Computed values

r2SCAN+rVV10 gives the reaction O-H* + SiMe3(NMe2) → O-SiMe3* + HNMe2 (SiMe3(NMe2) = (dimethylamino)trimethylsilane) on a-MoO3 with 4.1 OH/nm² (Mo native oxide model) (1.46 nm² cell) (remark: this method missed its lab check on barriers; a lower, reacted state exists; an electron probably moves on adsorption; from a constrained structure, not a true saddle; one patch of a glass that a learned potential made; the adsorbed molecule is an ion) a reaction barrier from the adsorbed state of 0.30 eV. RPBE gives distorted cubic TaN(100), bare, with adsorbed O2 (coverage 0.65 per nm², intact) (remark: the thin slab distorts; the surface is metastable, as it has a lower form; at best metastable, as a reacted form is lower in r2SCAN+rVV10) a shortest O-Ta bond length between adsorbate and surface of 2.00 angstrom.